First-principles data

| Formula | Method | Remark | Result |
|---|---|---|---|
| amorphous C33H27Si27N13 at 2.168 g/cm³ | r2SCAN with HSE06's shift | a learned potential made the glass; this method failed a lab check: refractive index | refractive index at 633 nm 2.209 |
| amorphous silicon calcium oxynitride (Ca/(Si+Ca) = 0.1, N/(N+O) = 0.75) | r2SCAN with HSE06's shift | a learned potential made the glass | computed Tauc gap 4.98 eV; refractive index at 633 nm 1.919 |
| amorphous silicon strontium oxynitride (Sr/(Si+Sr) = 0.06, N/(N+O) = 0.67) | r2SCAN+rVV10 | a learned potential made the glass | density 2.917 g/cm³; Young's modulus 165 GPa; mean coordination of the cations 4.14; mean bond length 1.803 Å; formation energy -1.62 eV/atom |
| amorphous In53Sn40Ga7 oxide | r2SCAN+rVV10 | a learned potential made the glass | density 6.616 g/cm³; Young's modulus 116 GPa; mean coordination of the cations 5.69; mean bond length 2.110 Å; formation energy -1.78 eV/atom |
| amorphous Al0.59Si0.41O1.71 | a learned potential | - | density 2.581 g/cm³; number density 76.86 atoms/nm³; mean coordination of the cations 4.20 |
| amorphous Al0.48Zr0.3Hf0.22O1.76 | r2SCAN meta-GGA | a learned potential made the glass | static dielectric constant 15.9 |
| amorphous In51Si27Ge22 oxide | r2SCAN+rVV10 | a learned potential made the glass | density 5.080 g/cm³; Young's modulus 87.7 GPa; mean coordination of the cations 4.90; mean bond length 1.967 Å; formation energy -2.12 eV/atom |
| amorphous Al0.5Ta0.36Si0.14O1.93 | r2SCAN meta-GGA | a learned potential made the glass | formation energy -3.014 eV/atom |
| amorphous Ge0.17As0.22Se0.61 | r2SCAN meta-GGA | a learned potential made the glass | static dielectric constant 10.3 |
| amorphous Sn0.65Al0.26Mg0.09O1.78 | r2SCAN with HSE06's shift | a learned potential made the glass | refractive index at 633 nm 1.962 |
| amorphous La0.71Hf0.23Al0.06O1.61 | r2SCAN meta-GGA | a learned potential made the glass | static dielectric constant 22.3 |
| amorphous Si0.14As0.15Te0.582Se0.128 | r2SCAN+D3 | a learned potential made the glass | computed gap without tail states 1.16 eV |